Computed values

1. Pb₂Cd₄SSe₅ in P3m1: r2SCAN cell volume per atom 31.2 Å³/atom